monoclinic L-histidine (C<sub>6</sub>H<sub>9</sub>N<sub>3</sub>O<sub>2</sub>); HSE06+D3(BJ); calculated E<sub>gap</sub>: 5.55 eV
Cu<sub>2</sub>HgSnSe<sub>2</sub>Te<sub>2</sub> (#1), P1-ordered, unlike-pair fraction 67%; SOGGA (remark: doubtful: it includes the strain energy of another functional's geometry); energy difference ΔE with respect to the C2 ordered configuration: 3.768 meV atom⁻¹
VO2 (Cmcm), +1.5% biaxial strain in the (001) plane; r²SCAN; lattice parameter a: 5.694 Å; lattice constant b: 8.406 Å; unit-cell parameter c: 5.968 Å; volumetric mass density: 3.857 g/cm3; mean nearest-neighbour distance: 1.768 Å; d<sub>min</sub>(V–first shell): 1.664 Å [experimental value: unstrained VO2 (P21/c): density = 4.65 g/cm³ (specific gravity)]
Li<sub>2</sub>MgCdSb<sub>2</sub> (#115); r²SCAN; elastic Debye temperature θ<sub>D</sub>: 282.4 K
C<sub>3</sub>H<sub>6</sub>MoN<sub>2</sub>O<sub>6</sub> (#11); DD-RSH-CAM; calculated smallest direct gap: 6.019 eV
NiSi2 (Fm-3m), -0.75% biaxial strain in the (001) plane; GFN1-xTB (tight binding) (remark: without LO-TO splitting); highest-frequency Γ mode without LO–TO splitting: 198 cm-1
CuAlW<sub>2</sub>O<sub>8</sub> (#164); AM05; average volume per atom: 13.0 A^3/atom
GaSiTe<sub>3</sub> (#12); HSE06+D3(BJ); calculated E<sub>gap</sub>: 0.73 eV
CoIr<sub>2</sub>Al<sub>4</sub> (#12); SevenNet-l3i5 (machine-learned potential); formation energy from the elements: -0.49 eV per atom
Al<sub>3</sub>LuSc<sub>2</sub>O<sub>9</sub> (#156); HSE06; average volume per atom: 11.8 A^3/atom
Mn<sub>2</sub>Ga<sub>2</sub>S<sub>5</sub> (#164), opposite spins on successive (11-20) layers; rev-vdW-DF2; net magnetization: 0.00 μ_B/atom
B<sub>5</sub>Al<sub>3</sub>PSb<sub>7</sub> (#25), uniaxial [100] strain of -1.6%; PBEsol; average volume per atom: 20.7 A^3/atom
TiCl<sub>3</sub>, nanosheet, uniaxial Δa/a<sub>0</sub> = +1%, with a the shortest lattice vector; PBEsol; largest on-site spin moment: 0.000 Bohr magnetons
Ba<sub>2</sub>Sr<sub>2</sub>SnGeS<sub>8</sub> (#6); r²SCAN; calculated smallest direct gap: 2.838 eV
AgFeSnSe<sub>4</sub> (#74), under biaxial strain of -1% in the (001) plane; SevenNet-0 (machine-learned potential); strain-induced change in total energy: 0.671 meV atom⁻¹; mean biaxial stress (tension positive): -0.456 GPa
Zr<sub>4</sub>AsSe<sub>5</sub> (#12); HSE12; calculated E<sub>gap</sub>: 0.00 eV